Simulation summary

thermal ALD of Co on Co(0001) using CoCl₂ and NH₃, doses: 10 Pa for 2 s then 100 Pa for 10 s, with 5 s purges / a mean-field microkinetic model on rev-vdW-DF2 (worse than guessing on published processes) (remark: this model missed its lab check; depends on steps whose barriers are unknown; growth may be false or begin too cold, as the functionals may put it too far downhill; by-products leave only because the model's crowding weakens their binding; unlimited, CVD-like growth from an endless supply of gas) / net Co loading per cycle at T = 300 °C 0.23 atoms/nm² / net Co loading per cycle at T = 400 °C 9.2 atoms/nm²
ABC-type thermal ALD of CoSi on Co/Si-terminated CoSi(100) (A = Co(iPr-dad)2, B = SiCl₄, C = H₂), doses: 10 Pa for 2 s then 100 Pa for 10 s then 100 Pa for 10 s, with 5 s purges, iPr-dad: 1,4-diisopropyl-1,4-diazabutadiene / a mean-field microkinetic model on optB88-vdW//rev-vdW-DF2 (worse than guessing on published processes) (remark: this model missed its lab check; growth from the precursor alone may be false; the model has no sink for the precursor's carbon, so any that stays limits growth; self-limited growth, off the film's composition) / net Co loading per cycle at T = 200 °C 1.1 atoms/nm² / net Si loading per cycle at T = 200 °C 0.66 atoms/nm²
thermal ALD of CoSi2 on Si-terminated CoSi2(111) from Co(CO)3(NO), then SiH2Cl2, doses: 10 Pa for 2 s then 100 Pa for 10 s, with 5 s purges / a mean-field microkinetic model on optB88-vdW//rev-vdW-DF2 (worse than guessing on published processes) (remark: this model missed its lab check; the model has no sink for the precursor's carbon, so any that stays limits growth; saturation is unsure, as dense layers rebuild the surface; no growth of CoSi2, with solid SiO2 favoured; that may be false, as this functional puts deposition too far uphill; not yet steady) / net Co loading per cycle at T = 300 °C 0.052 atoms/nm² / net Si loading per cycle at T = 300 °C 0.10 atoms/nm² / net Co loading per cycle at T = 400 °C 0.00 atoms/nm² / net Si loading per cycle at T = 400 °C 0.00 atoms/nm²